Calculated properties

## VSnTiSe6 (space group P3m1, trigonal)
rev-vdW-DF2 results
electronic density of states near the Fermi level (within about 0.2 eV): 0.404 states/eV per atom
spin polarization near EF: 46.35 %
maximum local spin moment: 1.247 μ_B

## WReS4 (space group P-6m2)
rSCAN results
electronic density of states near the Fermi level (within about 0.2 eV): 0.609 states/eV per atom